Computed values

Formula & Space group & Functional & Result \\
\hline
Y3CBr5 & P-1 & r2SCAN+rVV10 shifted to the HSE06 gap & long-wavelength limit of the optical refractive index n$_∞$ 2.50; electronic dielectric constant 6.27; real refractive index (589 nm) 2.74; Δn(λ → ∞) 0.135; Δn(589 nm) 1.666; direct absorption onset at α = 1 μm⁻¹ 1.08 eV \\
Ti$_2$CoNiIr$_2$Ga$_2$ & P$\bar{4}$m2 & r²SCAN & net spin moment 0.00 μ_B/atom \\
Cs$_2$PaNpS$_4$ & P2/m & r2SCAN+rVV10 & plasma frequency 1.10 eV; √⟨v_F²⟩ 1.94 ×10⁵ m/s; interconnect figure of merit ρλ 82.4 ×10⁻¹⁶ Ω m²; smallest principal plasma frequency 0.14 eV; largest principal value of ω$_p$ 1.52 eV; ρλ product along the best axis 44.7 ×10⁻¹⁶ Ω m² \\
Ca3Ga2Sn2 & Immm & r²SCAN & Ca 3d contribution to N(E$_F$) in states per eV per Ca atom 0.27; Ga 4s contribution to N(E$_F$) in states per eV per Ga atom 0.050; Ga 4p contribution to N(E$_F$) in states per eV per Ga atom 0.21; Sn 5s contribution to N(E$_F$) in states per eV per Sn atom 0.002; Sn 5p contribution to N(E$_F$) in states per eV per Sn atom 0.16 \\
C$_{19}$H$_{14}$O$_4$ & P$\bar{1}$ & r2SCAN+rVV10 & E_above_hull 253 meV/atom; cohesive energy (E$_{coh}$) 5.30 eV atom⁻¹; calculated density 1.49 g/cm3 \\
Y$_6$PtSb$_2$ & P$\bar{6}$2m & r2SCAN+rVV10 & local magnetic moment on Pt 0.10 μ_B \\
Y8GeTe4Se3 & R-3m & r2SCAN+rVV10 & plasma frequency 3.16 eV; √⟨v_F²⟩ 5.10 ×10⁵ m/s; interconnect figure of merit ρλ 27.2 ×10⁻¹⁶ Ω m²; smallest principal plasma frequency 2.42 eV; largest principal value of ω$_p$ 3.47 eV; ρλ product along the best axis 23.0 ×10⁻¹⁶ Ω m² \\
Zr$_2$Co & Immm & r²SCAN & absorptive part of the interband relative permittivity at 3 eV 18; absorptive part of the interband relative permittivity at 5 eV 8.6 \\
YAu$_2$Zn$_4$ & P4$_2$/mnm & r²SCAN & absorptive part of the interband relative permittivity at 3 eV 13; absorptive part of the interband relative permittivity at 5 eV 4.8 \\
BaPt$_2$SnAs & P2$_1$/m & r²SCAN & volume 22.9 Å³ per atom \\
C$_7$H$_7$NO$_5$U & P$\bar{1}$ & r2SCAN+rVV10 & ratio of bulk modulus to shear modulus 1.72; speed of longitudinal sound waves 3.19 km s⁻¹; transverse elastic wave velocity v$_t$ 1.82 km s⁻¹; average acoustic velocity 2.03 km s⁻¹; Debye characteristic temperature 278 K; κ$_{ph}$,min 0.81 W/(m·K) \\
Y$_2$Ni$_4$CuP$_3$ & P$\bar{4}$m2 & r²SCAN & Y 4d contribution to N(E$_F$) in states per eV per Y atom 0.52; Ni 3d contribution to N(E$_F$) in states per eV per Ni atom 0.51; Cu 3d contribution to N(E$_F$) in states per eV per Cu atom 0.13; P 3p contribution to N(E$_F$) in states per eV per P atom 0.27 \\
Ti$_3$PdC$_2$ & P6$_3$/mmc & r²SCAN & absorptive part of the interband relative permittivity at 0.5 eV 50; absorptive part of the interband relative permittivity at 0.75 eV 40; absorptive part of the interband relative permittivity at 1 eV 25; absorptive part of the interband relative permittivity at 1.25 eV 21; absorptive part of the interband relative permittivity at 1.5 eV 25; absorptive part of the interband relative permittivity at 2 eV 22 \\
Li2PaBr6 & P-31m & r2SCAN+rVV10 & in-plane electron effective mass m*$_{ab}$ 13 m0; c-axis electron effective mass 37 m0 \\
Hf3S4 & Cmmm & r²SCAN & NN Hf–S separation 2.52 angstrom \\
Hf4InGaP2 & P-6m2 & r²SCAN & D(E$_F$) 0.33 per eV per atom \\
Sc2Zr3Fe2 & C2/m & r²SCAN & ⟨V$_{Bader}$⟩(Sc) 13.5 Å^3; ⟨V$_{Bader}$⟩(Zr) 20.9 Å^3; ⟨V$_{Bader}$⟩(Fe) 24.7 Å^3 \\
CaYAgSe$_3$ & P2$_1$/m & r2SCAN+rVV10 & theoretical bandgap energy 1.07 eV \\
Sr$_2$PdPtIn$_4$ & Amm2 & r²SCAN & plasma frequency 4.06 eV; √⟨v_F²⟩ 6.04 ×10⁵ m/s; interconnect figure of merit ρλ 19.6 ×10⁻¹⁶ Ω m²; smallest principal plasma frequency 3.51 eV; largest principal value of ω$_p$ 4.43 eV; ρλ product along the best axis 17.0 ×10⁻¹⁶ Ω m² \\
K$_2$Ag$_2$PbF$_6$ & C2/m & HSE06 & theoretical bandgap energy 4.22 eV \\
LaRh$_2$Zn$_9$ & I4$_1$/amd & r²SCAN & optical absorption per unit volume of a small spherical particle in water between 400 and 700 nm 18 μm²/μm³; optical absorption per unit volume of a small spherical particle in water between 700 and 1350 nm 4.2 μm²/μm³ \\
Sr$_2$AgF$_6$ & Cmce & r²SCAN & C44 31.4 GPa; C55 29.3 GPa; C66 29.2 GPa \\
TaNbNiP & P2$_1$/m & r²SCAN & Ta 5d contribution to N(E$_F$) in states per eV per Ta atom 0.60; Nb 4d contribution to N(E$_F$) in states per eV per Nb atom 0.61; Ni 3d contribution to N(E$_F$) in states per eV per Ni atom 0.53; P 3p contribution to N(E$_F$) in states per eV per P atom 0.059 \\
Li$_2$PRbSe$_4$ & I$\bar{4}$2m & HSE06 & theoretical bandgap energy 2.43 eV \\